1. In₄NPAs₂ (P-42m), silicon on the arsenic site, on 1 of 8 sublattice sites: HSE06 substitution energy 1.9 eV
2. ordered Hf₀.₂₅Zr₀.₅Ti₀.₂₅N (P4mm), tungsten on the zirconium site (site 1 of 2), on 1 of 8 sublattice sites: HSE06 substitution energy 3.8 eV
3. VRh₃ (Pm-3m), antimony on the rhodium site, on 1 of 24 sublattice sites: PBEsol substitution energy 0.2 eV
4. body-centered cubic Nb, substitutional manganese impurity, on 1 of 54 sublattice sites: HSE06 (remark: doubtful) substitution energy 1.6 eV